First-principles data

* 4H-silicon carbide, F–Sc defect pair (F_C–Sc_Si), 4H polytype, charge -1, spin 1/2, on the hexagonal site of Si and the quasi-cubic site of C, about Cs symmetry, nucleus: C with 4 Si at 1.88 to 1.89 Å, 6.36 Å from the atom with the most spin, mean of 2 alike: HSE06 principal ¹³C hyperfine coupling constant of smallest magnitude 11.5 MHz, intermediate-magnitude principal value of the ¹³C hyperfine tensor 11.6 MHz, largest-magnitude principal value of the ¹³C hyperfine tensor 14.2 MHz, core spin-polarisation contribution to the ¹³C Fermi contact term -0.58 MHz